## Pd2CuSn (space group Pmmm), neutral Sn-on-Cu antisite (next to 2 Cu, 6 Pd and 4 Sn), 32-atom cell
hybrid DFT (HSE06) results
electronic density of states near the Fermi level (within about 0.4 eV): 0.372 states/eV per atom

## CuMnBiSe3 (010) (space group P21/m), 7.8 Å thick layer
DFT-PBEsol results
remark: not the ground state
EA: 4.62 eV

## WTiC2 (10-10) (space group P31m), 5.9 Å thick layer
DFT (r2SCAN) results
WF: 5.11 eV

## MgMoPt6 (space group P4/mmm), neutral Mg-on-Pt antisite (next to 4 Mo and 8 Pt), 32-atom cell, from the pure elements
DFT-PBEsol results
formation energy: -0.16 eV

## SiO2 (space group P1), Nb substituting for Si (Nb_Si) (site 2 of 4), x_Nb = 12.5%
hybrid DFT (HSE06) results
calculated max. energy gap near E_F: 4.037 eV
calculated electronic gap between occupied and empty levels: 2.693 eV
total spin moment per cell: 1 μB
expt.: undoped SiO2 (phase not stated): band gap 9.0 eV (indirect)

## Ca3SbBr3 (space group Pm-3m), neutral Br on the Sb site (Br_Sb), calculated in a cell of 28 atoms
hybrid DFT (HSE06) results
remark: doubtful
total spin moment per cell: 0.249 μB
highest spin moment of any atom: 0.009 μB

## WCo (10-10) (space group R-3m), 6.2 Å thick layer
DFT (r2SCAN) results
surface energy γ: 2.76 J m⁻²

## Sr2Ag4In3Al (space group P-4m2), neutral In on the Ag site (In_Ag) (site 1 of 3), calculated in a cell of 30 atoms
DFT-PBEsol results
electronic density of states near the Fermi level (within about 0.4 eV): 0.477 states/eV per atom